Simulation summary

Formula  Space group  Case  Theory  Result
D022 VPd<sub>3</sub>  I4/mmm  -2.4% (001) biaxial strain  MEAM (force field)  strain energy E<sub>s</sub> 6.682 meV per atom; ⟨σ<sub>∥</sub>⟩ (tension positive) -3.190 GPa
YSc3O6  R3  -  GGA-PBE  average volume per atom 12.5 Å3/atom